Simulation summary

At the r2SCAN level, V_O defect in amorphous In-Al-Zn oxide, In/Al/Zn = 3/1/2 (mean over sites, Fermi level at the conduction band minimum, against ½O2) (remark: a learned potential made the glass; not checked against measurements) shows a formation energy (charge +2) of 2.86 eV.

According to r2SCAN, V_O near the orthorhombic HfO2(100)/amorphous Al2O3 interface (1.9 Å into the amorphous Al2O3 from interface 2, at a site bonded to 3 Al, Fermi level at the VBM of orthorhombic HfO2, against O2 molecules) (remark: one site in one model; a lower structure may be missing; not checked against measurements) has a formation energy (charge +2) of 0.73 eV.

According to optB88-vdW//rev-vdW-DF2, COOH adsorbed on Ir(111) precovered with 2.9 CH2CHCH2 per nm² (1.03 nm² cell) (remark: the same calculation in rev-vdW-DF2 missed its lab check on clean surfaces) has a formation energy (against H2O(g), CH4(g) and H2(g)) of 1.04 eV and a change in adsorption energy from the clean surface (positive if weaker) of 0.06 eV.

At the HSE06 level, H interstitial in amorphous In-La-O (In:La = 5:1) (mean over 5 sites with 3 In around the hydroxyl's O, Fermi level at the conduction band minimum, against ½H2) (remark: a learned potential made the glass; not checked against measurements) shows a formation energy (charge +1) of -0.83 eV.

At the HSE06 level, near-interface O interstitial in the o-Hf0.5Zr0.5O2(100)/a-SiO2 stack (0.8 Å into the amorphous SiO2 from interface 2, bonded to 1 O + 1 Si at charge +2, bonded to 1 Hf + 2 Si at charge -2, Fermi level at the VBM of orthorhombic Hf0.5Zr0.5O2, against O2 molecules) (remark: one site in one model; includes a wider rearrangement of the stack; its rebonding leaves an atom further out short of a bond; not checked against measurements) shows a formation energy (charge +2) of -2.25 eV.

According to HISS, the oxygen vacancy near the interface between Al2O3 and Ga-terminated GaAs(001) (4.7 Å into the amorphous Al2O3 from interface 2, the lower cation-terminated (001) face of GaAs against Al2O3, at a site bonded to 4 Al, Fermi level at the VBM of GaAs, against O2 molecules) (remark: one site in one model; includes a wider rearrangement of the stack; not converged with the cell's size; a lower structure may be missing; not checked against measurements) has a formation energy (charge +2) of 3.96 eV.

According to r2SCAN, Al on Si's site near the interface of SiO2 on the polar faces of Al0.25Ga0.75N (5.7 Å into the amorphous SiO2 from interface 2, the N face, (000-1), of Al0.25Ga0.75N against SiO2, at a site bonded to 4 O, Fermi level at the VBM of Al0.25Ga0.75N, against fcc Al and Si) (remark: one site in one model; includes a wider rearrangement of the stack; not converged with the cell's size; not checked against measurements) has a formation energy (charge +2) of 2.56 eV.

According to HSE06, O-vacancy defect near the interface between HfO2 and GaAs(110) (2.0 Å into the amorphous HfO2 from interface 1, the upper (110) face of GaAs against HfO2, at a site bonded to 3 Hf, Fermi level at the VBM of GaAs, against O2 molecules) (remark: one site in one model; a lower structure may be missing; not checked against measurements) has a formation energy (charge +2) of 5.51 eV.

At the RPBE//rev-vdW-DF2 level, cyclic CCCHCHCH adsorbed on Al-terminated Ni2Al3(10-11) (remark: the same calculation in rev-vdW-DF2 missed its lab check) shows a formation energy (against CH4(g) and H2(g)) of 6.18 eV.

At the HSE06 level, N-on-O substitutional defect near the amorphous SiO2/amorphous InGaZnO4 heterointerface (5.5 Å into the amorphous SiO2 from interface 1, at a site bonded to 2 Si, Fermi level at the VBM of amorphous InGaZnO4, against N2 molecules and O2 molecules) (remark: one site in one model; not converged with the cell's size; not checked against measurements) shows a formation energy (charge +2) of 2.66 eV.

According to r2SCAN+rVV10//rev-vdW-DF2, adsorbed AlI4 on θ-CuAl2(101) with mixed Al/Cu termination (remark: the same calculation in rev-vdW-DF2 missed its lab check) has a formation energy (against Al(s), HI(g) and H2(g)) of -5.70 eV.

At the HSE06 level, interstitial hydrogen near the HfO2/Ge(001) heterointerface (3.9 Å into the Ge from interface 1, the upper (001) face of Ge against HfO2, bonded to 1 Ge at charge +1, bonded to 1 Ge at charge -1, Fermi level at the VBM of Ge, against H2 molecules) (remark: one site in one model; includes a wider rearrangement of the stack; not converged with the cell's size; its depth differs with its charge; not checked against measurements) shows a formation energy (charge +1) of -1.46 eV.

According to r2SCAN, a Ge monovacancy near the interface between SiO2 and Ge(001) (4.9 Å into the Ge from interface 1, at a site bonded to 4 Ge, Fermi level at the VBM of Ge, against Ge) (remark: one site in one model; a nearby site is lower; a lower state of another sort isn't counted; not checked against measurements) has a formation energy (charge -4) of 4.20 eV.

At the r2SCAN level, interstitial oxygen near the Al2O3/Ge(001) heterointerface (0.1 Å into the amorphous Al2O3 from interface 2, the lower (001) face of Ge against Al2O3, bonded to 1 Al + 2 Ge at charge 0, bonded to 2 Ge at charge -2, Fermi level at the VBM of Ge, against O2 molecules) (remark: one site in one model; includes a wider rearrangement of the stack; its rebonding leaves an atom further out short of a bond; the defect moves or rebonds away from this site; not converged with the cell's size; not checked against measurements) shows a formation energy (charge -1) of -0.68 eV and a formation energy (charge -2) of -0.40 eV.

At the HISS level, an As vacancy near the interface of pseudomorphic Al0.25Ga0.75As on GaAs(001) (9.2 Å into the GaAs from interface 1, at a site bonded to 4 Ga, Fermi level at the VBM of GaAs, against grey As) (remark: one site in one model; the defect moves or rebonds away from this site; not converged with the cell's size; not checked against measurements) shows a formation energy (charge -2) of 6.52 eV and a formation energy (charge -3) of 7.34 eV.

At the r2SCAN level, one F atom replacing one O atom in a-InGaZnO4 at a reduced density of 4.75 g/cm³ (mean over sites, Fermi level at the conduction band minimum, against ½F2 and ½O2) (remark: a learned potential made the glass; not checked against measurements; some of its traps are shallow in r2SCAN, and may ionise in a larger cell) shows a formation energy (charge -1) of 0.15 eV.

According to HISS, Hf on In's site near the interface of amorphous HfO2 on amorphous In3GaZn2O8 (6.6 Å into the amorphous In3GaZn2O8 from interface 1, at a site bonded to 6 O, Fermi level at the VBM of amorphous In3GaZn2O8, against hcp Hf and tetragonal In) (remark: one site in one model; a hybrid's energy for a metal is a doubtful reference; not checked against measurements) has a formation energy (charge +1) of -9.00 eV.

At the r2SCAN level, Zn-on-Hf substitutional defect near the amorphous HfO2/amorphous InGaZnO4 heterointerface (2.6 Å into the amorphous HfO2 from interface 2, at a site bonded to 6 O, Fermi level at the VBM of amorphous InGaZnO4, against hcp Zn and hcp Hf) (remark: one site in one model; includes a wider rearrangement of the stack; not checked against measurements) shows a formation energy (charge 0) of 9.26 eV.

At the DD-PBE0 level, amorphous indium hafnium zinc oxide (In:Hf:Zn = 3:1:2 in atomic ratio) with interstitial hydrogen (mean over sites, Fermi level at the conduction band minimum, against ½H2) (remark: a learned potential made the glass; not checked against measurements; some of its traps are shallow in r2SCAN, and may ionise in a larger cell) shows a formation energy (charge -1) of 0.05 eV.

At the RPBE//rev-vdW-DF2 level, CH3O adsorbed on Ru(0001) precovered with 2.5 acac per nm² (1.59 nm² cell, acac: acetylacetonate) (remark: the same calculation in rev-vdW-DF2 missed its lab check on clean surfaces) shows a formation energy (against CH4(g), H2O(g) and H2(g)) of 1.54 eV.

According to HSE06, Ge on Al's site near the interface of amorphous Al2O3 on amorphous InGaZnO4 (0.5 Å into the amorphous Al2O3 from interface 2, at a site bonded to 4 O, Fermi level at the VBM of amorphous InGaZnO4, against Ge and fcc Al) (remark: one site in one model; a hybrid's energy for a metal is a doubtful reference; not checked against measurements) has a formation energy (charge +1) of 1.28 eV.

At the HISS level, O-vacancy defect near the interface of an amorphous Y2O3 film on amorphous SiO2 (3.0 Å into the amorphous SiO2 from interface 1, at a site bonded to 2 Si, Fermi level at the VBM of amorphous Y2O3, against O2 molecules) (remark: one site in one model; not checked against measurements) shows a formation energy (charge +1) of 4.04 eV and a formation energy (charge 0) of 5.04 eV.

At the HSE06 level, interstitial O near the interface of SiO2 on Si(111) (0.5 Å into the Si from interface 2, bonded to 2 Si at charge 0, bonded to 2 Si at charge -2, Fermi level at the VBM of Si, against O2 molecules) (remark: one site in one model; not checked against measurements) shows a formation energy (charge 0) of -3.15 eV.

According to r2SCAN, indium interstitial near the heterointerface of an amorphous Al2O3 film on amorphous InGaZn4O7 (4.7 Å into the amorphous InGaZn4O7 from interface 2, bonded to 5 O at charge +3, Fermi level at the VBM of amorphous InGaZn4O7, against tetragonal In) (remark: one site in one model; includes a wider rearrangement of the stack; the defect moves or rebonds away from this site; not checked against measurements) has a formation energy (charge +3) of -3.51 eV.

According to DD-PBE0, amorphous indium gallium zinc oxide (In:Ga:Zn = 2:1:2 in atomic ratio) with interstitial oxygen (at a site where it rests at charge 0 as a peroxide ion, with O bonded to Zn at 1.94 Å, Zn at 1.95 Å, and O bonded to Ga at 1.90 Å, Zn at 2.10 Å, Fermi level at the conduction band minimum, against ½O2) (remark: a learned potential made the glass; not checked against measurements, and a related check on crystals missed; a single hole may be bound too weakly; one site in one model; includes a lasting rearrangement of the glass; a lower form of another sort isn't counted) has a formation energy (charge -1) of 0.24 eV.

At the HISS level, V_Ga near the interface of pseudomorphic Al0.25Ga0.75N on GaN(0001) (1.6 Å into the GaN from interface 2, the N face, (000-1), of GaN against Al0.25Ga0.75N, at a site bonded to 4 N, Fermi level at the VBM of GaN, against α-Ga) (remark: one site in one model; a hybrid's energy for a metal is a doubtful reference; not checked against measurements) shows a formation energy (charge 0) of 8.17 eV, a formation energy (charge -1) of 9.74 eV, a formation energy (charge -2) of 12.00 eV and a formation energy (charge -3) of 14.69 eV.

At the rev-vdW-DF2 level, OH(ads) on NiAl(100) with Al termination (remark: this method missed its lab check) shows a formation energy (against H2O(g) and H2(g)) of -1.89 eV.

At the r2SCAN+rVV10//rev-vdW-DF2 level, AlH(CH3)2F(ads) on RuAl(110) with Al/Ru termination (remark: the same calculation in rev-vdW-DF2 missed its lab check; the slab's lower magnetic state isn't used) shows a formation energy (against Al(s), CH4(g), HF(g) and H2(g)) of -2.20 eV.

At the HISS level, a Si monovacancy near the interface between Al2O3 and Si(001) (3.0 Å into the Si from interface 2, the lower (001) face of Si against Al2O3, at a site bonded to 4 Si, Fermi level at the VBM of Si, against Si) (remark: one site in one model; a broken-symmetry spin state; not checked against measurements) shows a formation energy (charge 0) of 4.64 eV.

At the r2SCAN level, interstitial F in amorphous In-Ga-Zn oxide (In:Ga:Zn = 1:1:2) (at a site where it rests at charge -1 as a fluoride ion, with F bonded to In at 2.14 Å, In at 2.22 Å, In at 2.36 Å, Zn at 2.42 Å, Fermi level at the conduction band minimum, against ½F2) (remark: a learned potential made the glass; not checked against measurements; one site in one model) shows a formation energy (charge -1) of -2.71 eV.

According to r2SCAN+rVV10//rev-vdW-DF2, SiH3SiHSiH3* on Si-terminated TaSi2(10-12) precovered by CH3* at 7.9 nm⁻² (1.53 nm² cell) (remark: the same calculation in rev-vdW-DF2 missed its lab check on clean surfaces; the surface itself rearranges; the layer rearranges into a higher form than its reference, and a lower one may exist; an adsorbed state may be short-lived; the layer has a lower arrangement that the search missed) has a formation energy (against SiH4(g) and H2(g)) of 0.02 eV.

According to HSE06, amorphous indium gallium zinc oxide (In:Ga:Zn = 3:2:1 in atomic ratio) with interstitial oxygen (at a site where it rests at charge 0 as a peroxide ion, with O bonded to Ga at 1.88 Å, In at 2.26 Å, and O bonded to In at 2.10 Å, In at 2.24 Å, Fermi level at the conduction band minimum, against ½O2) (remark: a learned potential made the glass; not checked against measurements, and a related check on crystals missed; one site in one model) has a formation energy (charge 0) of 0.78 eV and a formation energy (charge -2) of -0.95 eV.